Calculations on intermetallic ScMg₅Cu₃ [C222] with r2SCAN yield a ΔE_f of -0.10 eV/atom.
With HSEsol, we obtain for Li4BaSrTe4 [P-3m1] a ΔE_f of -1.50 eV/atom.